DFT (PBE) gives the point defect Se_{Te}^× in a sheet of PbSnSe2Te (35-atom cell) (remark: doubtful) an electron work function of 5.4 eV.
DFT-LDA gives the (100) surface of nisbite (NiSb2) (13.1 Å film) an electron work function of 4.6 eV.